Simulation summary

Calculations on the etch step (*Si)2(*SiH)SiH + Br2(g) → (*Si)2(*SiH)SiBr + HBr(g) (Br2 replacing H) on Si(100)(2×1)-H, one H atop each dimer atom (1.18 nm^2 surface supercell) with r2SCAN+rVV10 yield a ZPE correction to E_ads before reaction of 0.01 eV.
With transition-state theory on HSE06-D3(BJ)//r2SCAN+rVV10, we obtain for the reaction O-H* + hexyne → O-(hexyne·H)* (hexyne = 3-hexyne) on a-WO3 with 4.1 OH/nm² (W native oxide model) (1.46 nm² surface unit cell, gas-phase pressure of 10 Pa) (remark: r2SCAN+rVV10 missed its lab check on sticking probabilities; one patch of a glass that a learned potential made; the product can fall back, so it assumes a further step that takes 1 s) a log10 of net reaction events per site per second at 150 °C, disregarding competing reactions of -1.7, a log10 of net reaction events per site per second at 250 °C, disregarding competing reactions of -1.5, a log10 of net reaction events per site per second at 350 °C, disregarding competing reactions of -1.3 and a log10 of net reaction events per site per second at 450 °C, disregarding competing reactions of -2.2.
With DD-r2SCAN, we obtain for substitutional tellurium on the oxygen site (Te(O)) in m-zirconium(IV) oxide (charge-state-specific ground-state geometry) (remark: the supercell may bias an open shell's anisotropy; not checked against measurements) a lowest eigenvalue of the elastic dipole tensor in charge state -1, with the Fermi level at the VBM (positive for lattice expansion) of 8.7 eV, a P2 (principal elastic dipole components ordered P1 ≤ P2 ≤ P3, positive = expansive), q = -1, EF = E_VBM of 20.5 eV and a largest principal elastic dipole component, q = -1, Fermi level referenced to and set at the VBM (positive sign for lattice dilation) of 39.2 eV.
Calculations on the reaction C2H4* → CH2CH* + H* on Si-terminated ZrSi2(021) (axes c < a < b) with optB88-vdW//rev-vdW-DF2 (remark: not checked against measurements) yield a reaction energy E_rxn, non-interacting separate adsorbates of -0.35 eV.
With r2SCAN ΔSCF, we obtain for a Ga atom (neighbours O at 1.84, 1.88 and 1.92 Å; H at 1.53 Å; nearest metal In at 2.99 Å; 1.53 Å from the defect) at an O vacancy holding one H (charge -1; as H on metal; the missing O was bonded to 1 In, 1 Ga and 1 Zn; nearest metals In at 2.0 Å, Zn at 2.0 Å, Ga at 2.0 Å, Ga at 3.0 Å and Zn at 3.7 Å) in InGaZnO4 (amorphous, low density, 4.75 g/cm³) (remark: not checked against measurements; a learned potential made the glass; it may ionize in a larger cell; metals trap two of the electrons, and in HSE06 such forms are almost never as stable as charge +1; without the cell's charged background, about 0.2 eV higher per unit of positive charge) a ΔBE(Ga 2p) relative to the Ga mean in the defect-free film of -0.28 eV.
Calculations on an In atom (bonded to 6 O; 2.70 Å from the defect) at interstitial H (charge +1; as a hydroxyl; nearest metals In at 2.5 Å, In at 2.7 Å, In at 2.7 Å, In at 2.9 Å and In at 3.0 Å) in amorphous In-Ga-O with In:Ga = 3:1 with HSE06 on r2SCAN geometries (remark: such values missed their lab check, which had only other elements; a learned potential made the glass; includes a lasting rearrangement of the glass; the sign means little, as η is near 1) yield a quadrupole coupling constant C_Q of ¹¹⁵In of -264 MHz.
Calculations on the initial uptake of Si3H8 with no inhibitor on H-Si(100) (2×1, singly terminated dimer atoms) relative to a-SiO2 at a surface OH coverage of 4.1 nm⁻² (gas-phase precursor at a pressure of 10 Pa) with transition-state theory on r2SCAN+rVV10 (no better than guessing on published processes) (remark: this method missed its lab check on sticking probabilities; first steps on ideal surfaces, not a film's selectivity; one patch of a glass that a learned potential made; the slab has a lower form; this approach missed its lab check on selectivity) yield a common logarithm of the H-terminated Si to SiO2 uptake-rate ratio at T = 400 °C of -5.3, a common logarithm of the H-terminated Si to SiO2 uptake-rate ratio at T = 500 °C of -4.5 and a common logarithm of the H-terminated Si to SiO2 uptake-rate ratio at T = 600 °C of -3.8.
Calculations on D019 La3Al (r2SCAN-relaxed structure) with r²SCAN yield a Fermi velocity averaged over the Fermi surface of 3.78 ×10⁵ m/s.
With r²SCAN, we obtain for migration of the hydrogen interstitial in VC (vanadium(IV) carbide) [Fm-3m] (rate-limiting transition state for 3D diffusion, H with 2 C and 2 V neighbors) (remark: run without spin, though r2SCAN would give the crystal moments; rough, from a coarse k-mesh) a V_rel of 3.2 Å^3.
Calculations on the SiCl3(CH2CH2CH3) + cyclo-(CH2SiH2CH2SiH2) → SiCl2(CH2CH2CH3)(CH2SiH2CH2SiH2Cl) transition state (gas phase) (singlet path; second reactant: a molecular model of a carbosilane ring of two Si; surface modeled: a low-k organosilicate) with ωB97X-D3(BJ) yield a breaking Si–Cl bond length of 2.62 Å, a Mayer bond index of the breaking Si···Cl bond of 0.43, a breaking Si–C bond length of 1.97 Å, a Mayer bond index of the breaking Si···C bond of 0.75, a forming Si–C bond length of 1.96 Å and a Mayer bond order of the incipient Si···C bond of 0.83.
Calculations on N-doped 180° (010) domain wall (N on the O site) in the polar orthorhombic Pca2_1 phase of HfO2 (tetragonal mode preserved across the wall, polar layers in registry, charge state -1, defect at (0.25, 0.75, 0.25) in the nonpolar parent cell, 3-fold coordinated O site, one defect per 106 Å² of wall) with r2SCAN+rVV10 (remark: not checked against measurements; uncorrected for its images' field, which can attract the wall) yield a binding energy between defect and domain wall, Eb > 0 for attraction of 0.125 eV and a defect energy offset between the two domains, magnitude of 0.002 eV.
With RPBE-D3//r2SCAN+rVV10, we obtain for atomic oxygen on clean p(2×2)-reconstructed Ge(100) with asymmetric dimers (θ = 0.78 nm⁻²) (remark: the same calculation in r2SCAN+rVV10 missed its lab check; a bond of the surface opens) an E_slab+ads − E_slab − E_ads,free of -5.13 eV and a binding energy relative to ½ O2 (negative = more stable than ½ O2) of -2.23 eV.
Calculations on Al-doped polar orthorhombic ZrO2 (Pca2₁) with Al on 6.25% of cation sites and charge-compensating vacancies on 1.56% of O sites ((001) layer biaxially strained by 0%, one Zr30Al2O63 quasirandom cell, no configurational averaging) with r2SCAN+rVV10 yield a mean Bader net atomic charge on aluminum of 2.59 e, a mean Bader net atomic charge on zirconium of 2.69 e and a mean Bader net atomic charge on oxygen of -1.36 e.
With r2SCAN + a Boltzmann size-effect model, we obtain for CrB-type nickel monoboride (single-crystalline, (101) top surface, I ∥ [10-1], specularity parameter p = 0 at all surfaces) (remark: not checked against measurements; its bulk resistivity comes from a calculation that missed its lab check) a 295 K resistivity of a 5 nm-thick film of 16.7 μΩ-cm, a 295 K resistivity of a 10 nm-thick film of 13.5 μΩ-cm and a 295 K resistivity of a 20 nm-thick film of 11.7 μΩ-cm.
With rev-vdW-DF2, we obtain for an ordered monolayer of the thiol C11H24OS (R-SH → RS* + ½ H2, R = 11-hydroxyundecyl) on bare Co(0001) (4.76 molecules per nm², 1 per cell) a N_gauche in the tails of 0 per cell, an average number of bonds to the surface of 3 per molecule and a mean bonding distance between sulfur in the molecule and cobalt in the surface of 2.25 Å.
Calculations on gaseous FeCp(SiH3)(CO)2 (name: dicarbonyl(cyclopentadienyl)(silyl)iron) with ωB97M-V//ωB97X-D3(BJ) (remark: not checked against measurements) yield an ionisation energy (vertical) of 7.97 eV, an electron affinity E(optimized neutral) − E(optimized anion) of 0.50 eV and a vertical detachment energy of the anion of 1.01 eV.
Calculations on Ga on Al's site in AlSb [F-43m] (neutral) with GGA-PBEsol yield an isotropic on-site force constant of Ga of 7.5 eV/Å².
Calculations on an O atom (bonded to 1 Ga and 3 Zn; 2.52 Å from the defect) at interstitial H (charge -1; as a hydroxyl; nearest metals Zn at 2.4 Å, Zn at 2.4 Å, Zn at 2.4 Å, Ga at 2.9 Å and Zn at 2.9 Å) in amorphous Ga-Zn oxide (Ga:Zn = 1:5) with HSE06 on r2SCAN geometries (remark: such values missed their lab check; a learned potential made the glass; metals trap two of the electrons, and in HSE06 such forms are almost never as stable as charge +1) yield a C_Q(¹⁷O) of 3.25 MHz.
Calculations on a full inhibitor layer of aniline (bound by aniline → C6H6N* + H*) on bare amorphous HfO2 surface (grafting density 1.7 molecules/nm², 1.19 nm² simulation cell) with r2SCAN+rVV10 (remark: this method missed its lab check on layers' densities and losses; one patch of a glass that a learned potential made) yield a reaction energy per molecule, averaged over the layer of -2.05 eV and a reaction energy for refilling the vacancy left by the most weakly bound molecule of -2.35 eV.
Calculations on atomic H adsorbed on bare Cu(100) (coverage 0.99 per nm²) with rev-vdW-DF2 (remark: the same calculation in r2SCAN+rVV10 missed its lab check) yield an E_slab+ads − E_slab − E_ads,free of -2.56 eV and a binding energy relative to ½ H2 (negative = more stable than ½ H2) of -0.13 eV.
Calculations on the iron–palladium neutral-atom pair in isolation (lowest-lying state found, measured from the free-atom dissociation limit) with scalar-relativistic PBE0 (remark: not checked against measurements) yield a pair potential V(r) at r = 1.3 Å of 28.27 eV, a pair potential V(r) at r = 1.4 Å of 17.42 eV, a pair potential V(r) at r = 1.5 Å of 10.17 eV, a pair potential V(r) at r = 1.6 Å of 5.354 eV, a pair potential V(r) at r = 1.8 Å of 0.371 eV and a pair potential V(r) at r = 2 Å of -1.447 eV.
Calculations on an F atom (bonded to Al and Ru of the surface) of adsorbed atomic F on bare RuAl(110) (coverage 1.00 per nm²) with r2SCAN+rVV10 yield a F(adsorbate)-Al(surface) bond distance of 1.76 Å, a F(adsorbate)-Ru(surface) bond distance of 2.41 Å and a height h above the top non-H atom of the adsorbate-free slab of 1.5 Å.
With r2SCAN+rVV10, we obtain for (Mg, Si)-codoped w-Al0.67Sc0.33N with Mg on 8.33% and Si on 8.33% of cation sites (σ = 0, single SQS configuration, Al24Sc16Si4Mg4N48) a mean Bader net atomic charge on aluminum of 2.49 e, a mean Bader net atomic charge on scandium of 1.88 e, a mean Bader net atomic charge on silicon of 3.12 e, a mean Bader net atomic charge on magnesium of 1.69 e and a mean Bader net atomic charge on nitrogen of -2.27 e.
Calculations on the reaction [C5H4N]* + Hf(MeCp)2Me(OMe) → Me* + [C5H4N]Hf(MeCp)2(OMe)* (Hf(MeCp)2Me(OMe) = methoxo(methyl)bis(methylcyclopentadienyl)hafnium) at a full inhibitor layer of pyridine (bound by pyridine → C5H4N* + ½ H2; 4.7 per nm²), less one molecule per cell, on pristine W(110) (simulation cell cross-section 1.48 nm²) with rev-vdW-DF2//r2SCAN+rVV10 (remark: not checked against measurements) yield a ΔE_rxn (separated reactants → adsorbed products) of -0.13 eV.
Calculations on Te-doped InP (F-43m, 6.25% of P sites substituted, 1.2×10²¹ cm⁻³) (periodically repeated neutral dopants, r2SCAN+rVV10 lattice constants of the pristine host, site symmetry -43m) with r²SCAN (remark: not checked against measurements) yield a mean radius R1 of the first coordination shell of Te of 2.845 Å, an off-centre displacement of tellurium of 0.00 Å and a mean nearest-neighbour distance at the substitution site in the pristine host of 2.549 Å.
With RPBE, we obtain for an interstitial oxygen atom (O(i)) in fcc nickel (lowest-energy state along the hop path) (remark: a rival form or path lies close; this method missed its lab check) a V_rel of 13.0 Å^3.
Calculations on Ga,F-codoped polar orthorhombic ZrO2 (Pca2₁) with Ga on 12.5% of cation sites and F on 6.25% of anion sites (zero external stress, one Zr28Ga4O60F4 SQS supercell, one domain, index 1 for the long axis and 3 for the polar axis, pointing along P relative to fluorite) with HSE (remark: not checked against measurements; uncertain, as one strain is very soft) yield a piezoelectric coefficient d31 of 11.8 pm/V, a piezoelectric coefficient d32 of 3.6 pm/V, a piezoelectric coefficient d15 of 57.9 pm/V and a piezoelectric coefficient d24 of 20.0 pm/V.
With HSE, we obtain for the titanium–vacancy complex (Ti(Si)–V(C)) in 4H-carborundum [P6_3mc] (4H polytype, charge -1, spin 1/2, on the hexagonal site of C and the quasi-cubic site of Si, about Cs symmetry, nucleus: Ti with 3 C at 2.07 to 2.19 Å and 1 Si at 2.63 Å, part of the defect and with the most spin) (remark: transition-metal guests' couplings missed their lab check; much of the isotropic part may be the PAW potential's error; the orbital term is left out, and may be large) a ⁴⁷Ti Fermi contact term a_iso of -0.27 MHz.
Calculations on F-43m 3C-SiC with 0.926% N occupancy of the C site (4.5×10²⁰ cm⁻³) (periodically doped with neutral impurities, r2SCAN cell parameters from before doping, excluding SOC) with r²SCAN (remark: not checked against measurements) yield a penetration of the Fermi level into the rigid conduction band of the undoped host filled with as many electrons of 0.305 eV and a DOS(EF) of the pristine host under equivalent rigid-band electron doping of 2.3e+21 per eV per cm³.
Calculations on the nitrogen–vacancy complex (N(S)–V(S)) in 2H-tungsten(IV) sulfide [P6_3/mmc] (2H polytype, at the measured lattice, charge +1, atom: N with 3 W at 1.94 Å, part of the defect) with r²SCAN yield a ground-state Bader charge of N of -1.36 e.
Calculations on one triplet O2 molecule in HfSiO4 glass with r2SCAN on r2SCAN+rVV10 geometries (remark: not checked against measurements; a learned potential made the glass; the search can miss sites where the gas takes an electron or reacts; in some cells the energy may include a settling of the glass) yield a median permeation barrier over 5 cells (highest point on the lowest-barrier path through the glass, relative to the free gas) of 1.58 eV and an overall diffusion barrier along the optimal minimum-energy path (MEP) through the glass, referenced to the lowest-energy site (5-cell median) of 1.50 eV.
Calculations on the reaction [C4H10O3P]* + Ru(chd)(CO)3 → [C4H10O3P]Ru(chd)(CO)2* + CO (Ru(chd)(CO)3 = tricarbonyl(1,3-cyclohexadiene)ruthenium) at a full inhibitor layer of butylphosphonic acid (bound by BuPO3H2 + OH* → PC4H10O3* + H2O; 3.4 per nm²), less one molecule per cell, on amorphous SiO2 surface with an OH density of 4.1 nm⁻² (1.45 nm² surface unit cell, gas-phase pressure of 10 Pa) with transition-state theory on HSE06-D3(BJ)//r2SCAN+rVV10 (remark: not checked against measurements; no saddle was found; one patch of a glass that a learned potential made; the products lie above the transition state; the slab has a lower form; with estimated vibrations) yield a log10 of the reactive sticking coefficient at 250 °C of -10.7.